Simulation summary

When a surface Ta atom (bonded to 10 Ta, and to F and Cl of the adsorbate; level with the adsorbate-free surface's top heavy atom; one of 2 alike) beside reacted ClF3 (split into Cl (on Ta) and 3 × F (on Ta)) on bare Ta(110) slab (adsorbate coverage of 0.81 per nm²) is calculated with r²SCAN ΔSCF on r²SCAN+rVV10 geometries (remark: its lab check passed, but had no case like this; other products may be lower), the core-level Ta 4f7/2 binding energy (from the Fermi level, calibrated to one measured line) is 22.28 eV, the core-level Ta 4f7/2 binding-energy shift (relative to the substrate's own line) is 0.71 eV, the initial-state part of the Ta 4f7/2 shift (relative to the substrate's own line) is 0.83 eV and the final-state (screening) part of the Ta 4f7/2 shift (relative to the substrate's own line) is -0.12 eV.